Computed values

1. LaScAl2O6 [R32, no. 155]: GGA-PBE cell volume per atom 10.6 Å³ per atom